Simulation summary

Crystal  Space group  System  Theory  Result
CrNO<sub>4</sub>  No. 63  -  DFT-r2SCAN  atomic volume 14 Å³ per atom
NaHP2O6  R32  -  DFT-PBEsol  m<sub>e</sub>* 0.30 m0
Sn<sub>2</sub>SSe  No. 123  lattice fixed to that of Pb<sub>2</sub>SSe  rSCAN  calculated band gap 0.0 eV
Al<sub>2</sub>ScYN<sub>4</sub>  No. 166  -  PET-OMat-S (machine-learned potential)  atomic volume 11 Å³ per atom